DFT results

Ge5Si9 (R3m), Sb substituting for Ge (site 4 of 5), 1 in 15 by PBE (remark: doubtful: it includes the strain energy of another functional's geometry) → substitutional energy 1.20 eV
defect pyrochlore silver antimonate, substitutional germanium impurity at the antimony site (Ge$_{Sb}$), 1 in 8 by SevenNet-l3i5 (machine-learned potential) → substitutional energy 0.45 eV
CuAl2-type Ta$_{2}$Ni, substitutional cobalt impurity at the nickel site (Co$_{Ni}$), 1 in 8 by MACE-MPA-0 (machine-learned potential) → substitutional energy -0.13 eV
ordered Cd$_{0.5}$Zn$_{0.5}$S (R3m), substitutional gallium impurity at the zinc site (Ga$_{Zn}$) (site 2 of 2), 1 in 8 by r2SCAN (remark: doubtful) → substitutional energy 1.55 eV
ordered Hf$_{0.75}$Ti$_{0.25}$N (Pm$\bar{3}$m), substitutional oxygen impurity at the nitrogen site (O$_{N}$) (next to 4 Hf and 2 Ti), 1 in 16 by PBE → substitutional energy -1.38 eV
Mg4SnSiO8 (F-43m), Cd substituting for Mg, 1 in 8 by PBE → substitutional energy 4.10 eV
InGa$_{3}$Te$_{2}$Se$_{2}$ (P3m1), substitutional lead impurity at the gallium site (Pb$_{Ga}$) (site 2 of 3), 1 in 12 by PBE+D3(BJ) → substitutional energy 1.14 eV
In5GaP6 (Pm), Zn substituting for In (site 1 of 5), 1 in 10 by PBE+D3(BJ) (remark: doubtful: it includes the strain energy of another functional's geometry) → substitutional energy 0.58 eV
Y$_{2}$CO (R$\bar{3}$m), substitutional fluorine impurity at the oxygen site (F$_{O}$), 1 in 7 by LDA (remark: doubtful: it includes the strain energy of another functional's geometry) → substitutional energy 0.39 eV
SrCaOsH$_{6}$ (F$\bar{4}$3m), substitutional rhenium impurity at the osmium site (Re$_{Os}$), 1 in 4 by LDA (remark: doubtful: it includes the strain energy of another functional's geometry) → substitutional energy 2.16 eV
Nb$_{3}$CN$_{2}$ (P$\bar{6}$m2), substitutional molybdenum impurity at the niobium site (Mo$_{Nb}$) (next to 3 C and 3 N), 1 in 12 by SevenNet-0 (machine-learned potential) → substitutional energy 0.88 eV
zinc-blende CdTe (F-43m), Ga substituting for Cd, 1 in 16 by PBE → substitutional energy 0.95 eV
MgGe$_{2}$O$_{5}$ (Pc), substitutional phosphorus impurity at the oxygen site (P$_{O}$) (site 2 of 10), 1 in 20 by SevenNet-0 (machine-learned potential) → substitutional energy 4.60 eV
ordered AlP$_{0.5}$As$_{0.5}$ (R3m), substitutional sulfur impurity at the arsenic site (S$_{As}$), 1 in 7 by LAK (remark: doubtful: it includes the strain energy of another functional's geometry) → substitutional energy 0.38 eV
TiSi (titanium monosilicide) (Cmmm), substitutional niobium impurity at the titanium site (Nb$_{Ti}$), under +1.2% of biaxial strain in the (100) plane, 1 in 16 by PBE (remark: doubtful: it includes the strain energy of another functional's geometry) → substitutional energy 0.42 eV
Ge$_{2}$SiC (P$\bar{4}$m2), substitutional antimony impurity at the silicon site (Sb$_{Si}$), 1 in 8 by rev-vdW-DF2 (remark: doubtful: it includes the strain energy of another functional's geometry) → substitutional energy 1.34 eV
CoNiSi$_{4}$ (R$\bar{3}$m), substitutional zinc impurity at the silicon site (Zn$_{Si}$) (10-fold site), 1 in 16 by PET-OMat-S (machine-learned potential) → substitutional energy 0.74 eV
zinc-blende GaAs (F-43m), Bi substituting for As, 1 in 16 by PBE → substitutional energy 1.02 eV
1T-HfSe2 (P-3m1), Sb substituting for Se, 1 in 18 by r²SCAN+D3(BJ) (remark: doubtful) → substitutional energy 2.88 eV
Ta (Im-3m), Nb substituting for Ta, 1 in 32 by rVV10 (remark: doubtful: it includes the strain energy of another functional's geometry) → substitutional energy 0.04 eV
Li2NbBiO6 (R3), Sn substituting for Bi, 1 in 4 by PBE (remark: doubtful: it includes the strain energy of another functional's geometry) → substitutional energy -0.64 eV
NbNi2Al (Fm-3m), Zr substituting for Nb, 1 in 8 by PBEsol → substitutional energy -0.72 eV
W$_{2}$AlGaB$_{2}$ (C2), substitutional lead impurity at the aluminum site (Pb$_{Al}$), 1 in 5 by PBEsol (remark: doubtful: it includes the strain energy of another functional's geometry) → substitutional energy 3.77 eV
CdI2-type ferrous iodide, substitutional chromium impurity at the iron site (Cr$_{Fe}$), 1 in 8 by rev-vdW-DF2 → substitutional energy -0.48 eV
WN (tungsten mononitride) (P6$_{3}$/mmc), substitutional indium impurity at the tungsten site (In$_{W}$) (site 2 of 2), 1 in 16 by PBEsol (remark: doubtful: it includes the strain energy of another functional's geometry) → substitutional energy 2.32 eV
Zr$_{2}$CN (P$\bar{3}$m1), substitutional boron impurity at the carbon site (B$_{C}$) (site 2 of 2), 1 in 9 by MACE-MPA-0 (machine-learned potential) → substitutional energy 1.30 eV
Li$_{4}$NH (lithium nitride hydride) (C2/c), substitutional carbon impurity at the nitrogen site (C$_{N}$), 1 in 4 by PBEsol → substitutional energy 3.95 eV
ordered Cd$_{0.5}$Zn$_{0.5}$Te (P3m1), substitutional thallium impurity at the cadmium site (Tl$_{Cd}$), 1 in 9 by PBEsol (remark: doubtful) → substitutional energy 1.17 eV
CoNi2Al3 (P-3m1), Sn substituting for Al (next to 2 Co and 6 Ni), 1 in 18 by PBE (remark: doubtful: it includes the strain energy of another functional's geometry) → substitutional energy 1.85 eV
KLaTi2O6 (P4/mmm), Sr substituting for K, 1 in 4 by PET-OMat-S (machine-learned potential) → substitutional energy -2.31 eV
Pb$_{3}$S$_{2}$Se (I4/mmm), substitutional chlorine impurity at the sulfur site (Cl$_{S}$), 1 in 10 by PBEsol → substitutional energy -0.28 eV
SnSSe (P$\bar{3}$m1), substitutional arsenic impurity at the selenium site (As$_{Se}$), 1 in 8 by PBE+D3(BJ) (remark: doubtful) → substitutional energy 1.58 eV